First-principles data

- orthorhombic Cs₂WO₃(TeO₃) [No. 62], (011) surface: r2SCAN surface formation energy 0.2 J/m²
- AgVO3 [R3c], (11-23) surface: r2SCAN+rVV10 (remark: may be polar) surface formation energy 0.7 J/m²
- rhombohedral AlRhO₃ (112̄0) surface [No. 160]: r2SCAN surface formation energy 2.3 J/m²
- tetragonal In₁₆O₁₇ (101) surface [No. 119]: r2SCAN (remark: may be polar) surface formation energy 0.8 J/m²
- monoclinic InAl₂Sb₃ (010) surface [No. 9]: r2SCAN+rVV10 surface formation energy 0.7 J/m²
- monoclinic La₃CuO₆ (111̄) surface [No. 10]: r2SCAN+U+rVV10 (remark: may be polar) surface formation energy 1.2 J/m²
- rhombohedral WMo₆ (202̄5) surface [No. 166]: r2SCAN+D4 surface formation energy 3.6 J/m²
- YOF [Pbca], (111) surface: r2SCAN (remark: perhaps lowered by a distortion) surface formation energy 1.0 J/m²
- hexagonal BaTiO3 [P63/mmc], (10-14) surface: r2SCAN surface formation energy 1.2 J/m²
- orthorhombic Ba₂LaGaTe₃Se₂ (110) surface [No. 46]: r2SCAN surface formation energy 0.4 J/m²
- NaCl-type magnesium selenide (100) surface: r2SCAN+rVV10 surface formation energy 0.5 J/m²
- trigonal Mg₆Pd₃Sn (112̄0) surface [No. 164]: r2SCAN surface formation energy 0.9 J/m²
- YBiAl2O6 [R3], (01-12) surface: r2SCAN surface formation energy 1.4 J/m²
- trigonal Cs₂SeO₃ (cesium selenite) [No. 164], (011̄2) surface: r2SCAN surface formation energy 0.2 J/m²
- monoclinic Cu₂MgIn₂S₅ (100) surface [No. 8]: r2SCAN (remark: may be polar) surface formation energy 0.7 J/m²
- cubic Ca₃SnS₄ (110) surface [No. 221]: r2SCAN surface formation energy 0.6 J/m²
- chalcopyrite zinc tin nitride (112) surface [No. 122]: r2SCAN (remark: may be polar) surface formation energy 2.0 J/m²
- tetragonal Tc₅BeSi₂ (321) surface [No. 140]: r2SCAN surface formation energy 2.7 J/m²
- Sc2SiS [I41/amd], (001) surface: r2SCAN surface formation energy 0.8 J/m²
- Cr4Ga [R-3m], (01-18) surface: r2SCAN surface formation energy 2.3 J/m²
- triclinic Si₃B₄O₁₂ (001) surface [No. 1]: r2SCAN+rVV10 (remark: may be polar) surface formation energy 2.8 J/m²
- triclinic ScGa₂RhO₆ (101̄) surface [No. 2]: r2SCAN surface formation energy 0.9 J/m²
- ZrTaC2 [R-3m], (10-14) surface: PBEsol surface formation energy 1.8 J/m²
- orthorhombic MnCoP₄ (010) surface [No. 18], without spin polarization: r2SCAN surface formation energy 1.8 J/m²
- chalcopyrite MgSiN2 [I-42d], (102) surface: r2SCAN surface formation energy 2.4 J/m²
- Li2Ag4Te3 [P21/c], (101) surface: r2SCAN+D4 surface formation energy 0.2 J/m²
- cubic ScTi₃C₄ (100) surface [No. 221]: r2SCAN surface formation energy 1.7 J/m²
- tetragonal BeGaBO₄ (101) surface [No. 82]: r2SCAN (remark: may be polar) surface formation energy 1.7 J/m²
- monoclinic SOF₂ (thionyl fluoride) [No. 8], (110) surface: r2SCAN+rVV10 (remark: perhaps lowered by a distortion) surface formation energy 0.1 J/m²
- orthorhombic Tl₅SrTiVS₈ (013) surface [No. 18]: r2SCAN+rVV10 surface formation energy 0.4 J/m²
- monoclinic Be₂Ge₅N₈ (100) surface [No. 11]: PBEsol surface formation energy 1.2 J/m²
- Ti2ReSi [Ama2], (110) surface: PBEsol surface formation energy 2.3 J/m²